Simulation summary

rhombohedral Ba4Se3 [R-3m, #166]
functional: r²SCAN+rVV10
formation energy: -2.02 eV per atom

Ti4WC4N [P63/mmc]
functional: r2SCAN
formation energy: -1.04 eV per atom

tetragonal Au2SrS2 [I4_1/amd, #141]
functional: r²SCAN+rVV10
magnetic moment: 0.00 μB per atom

KV2Mo2O8(AsO4) [P1]
functional: r²SCAN+rVV10
volume: 14.7 Å³ per atom

monoclinic FeLa2NaO6 [P2_1/c, #14]
functional: r²SCAN+U
volume: 12.5 Å³ per atom

tetragonal Nb2Sr3O7 [I4/mmm, #139]
functional: r2SCAN
magnetic moment: 0.00 μB per atom

trigonal SnPb2Ni3 [P-3m1, #164]
functional: r2SCAN
volume: 20.0 Å³ per atom

triclinic AlBe2CuTe3Se [P1, #1]
functional: HSE06
formation energy: -0.57 eV per atom

cubic RuMg3O4 [I-43m, #217]
functional: HSE06
calculated band gap: 3.27 eV

orthorhombic TaLu3O7 [C222_1, #20]
functional: r2SCAN
formation energy: -3.66 eV per atom

monoclinic Pd4IrSb5 [C2/c, #15], (132) slab
functional: r2SCAN
work function: 4.74 eV

orthorhombic AgNa2Sb [Cmcm, #63]
functional: r2SCAN
magnetic moment: 0.00 μB per atom

rhombohedral In10MgSe8S8 [R-3m, #166]
functional: r²SCAN+rVV10
magnetic moment: 0.00 μB per atom

tetragonal HgTa7TeSe [P4/nmm, #129]
functional: r²SCAN+rVV10
volume: 20.4 Å³ per atom

orthorhombic Al20Ga3Nb5Ti2 [Cmmm, #65]
functional: r2SCAN
density: 4.61 g/cm³
energy above competing phases: 23 meV/atom
cohesive energy: 4.48 eV/atom
states at Fermi level: 0.15 per eV per atom

triclinic CdLa2SrNa2Te2O12 [P1, #1]
functional: r2SCAN
formation energy: -2.28 eV per atom

orthorhombic Al3CuPN5 [C222_1, #20], (111) slab
functional: r²SCAN+rVV10
remark: may be polar
surface energy: 2.69 J/m²

tetragonal germanium dioxide [I4_1/amd, #141], (101) slab
functional: r2SCAN
surface energy: 0.94 J/m²

Ca8Ge15RuO40 [Pm]
functional: r²SCANh
remark: the magnetic order is undecided
magnetic moment: 0.03 μB per atom

Yb2Ta4C5 [P-3m1]
functional: r2SCAN
density: 12.81 g/cm³
cohesive energy: 7.29 eV/atom
states at Fermi level: 0.597 per eV per atom

hexagonal Al3PtNi2La3 [P-62m, #189], (20-21) slab, no spin
functional: r2SCAN
surface energy: 1.13 J/m²

tetragonal AlZn2CuS4 [I-42m, #121], point defect P_S
functional: the study of a defect (r²SCAN, against HSE06's band edges)
defect's formation energy in mid-gap, under the growth that favours it: 0.80 eV

tetragonal Rh2DyB2 [I4/mmm, #139], (105) slab
functional: r2SCAN
work function: 3.38 eV

monoclinic BiSb3S6 [P2_1/m, #11]
functional: HSE06
calculated band gap: 1.82 eV